Calculated properties

We ran PBE on NaLiO8Cl2 (Amm2) (+2.4% biaxial strain in the (100) plane, other dimensions held) and found that its E_strained − E_unstrained is 0.305 meV atom⁻¹ and its avg. in-plane stress (+ = tension) is 0.624 GPa.
We ran PBE on hexagonal zinc selenide (+1.5% biaxial strain in the (0001) plane, other dimensions held) and found that its E_strained − E_unstrained is 5.057 meV atom⁻¹ and its avg. in-plane stress (+ = tension) is 1.968 GPa.
We ran PBEsol on brannerite-type zinc metavanadate (C2/m) (-2.4% biaxial strain in the (001) plane, other dimensions held) and found that its E_strained − E_unstrained is 13.07 meV atom⁻¹ and its avg. in-plane stress (+ = tension) is -7.975 GPa.
When ordered Rb0.5Li0.5F (C2/c) (-1% uniaxial strain along [100]) is calculated with PBEsol, the E_strained − E_unstrained is 0.254 meV atom⁻¹ and the uniaxial stress σ (positive in tension) is -0.517 GPa.
When Ga2AlBAs4 (Pm) (+0.75% uniaxial strain along [100]) is calculated with GFN1-xTB (tight binding), the E_strained − E_unstrained is 0.289 meV atom⁻¹ and the uniaxial stress σ (positive in tension) is 0.602 GPa.
When InTaCl8 (P2) (+1.5% biaxial strain in the (010) plane, other dimensions held) is calculated with PBE+D3(BJ), the E_strained − E_unstrained is 0.417 meV atom⁻¹ and the avg. in-plane stress (+ = tension) is 0.331 GPa.
We ran PET-OMat-S (machine-learned potential) on alpha-quartz silica (P3_121) (+3% biaxial strain in the (11-20) plane, other dimensions held) and found that its E_strained − E_unstrained is 7.786 meV atom⁻¹ and its avg. in-plane stress (+ = tension) is 3.230 GPa.
We ran WC on rock-salt calcium telluride (Fm-3m) (-2% uniaxial strain along [001]) and found that its E_strained − E_unstrained is 3.847 meV atom⁻¹ and its uniaxial stress σ (positive in tension) is -2.045 GPa.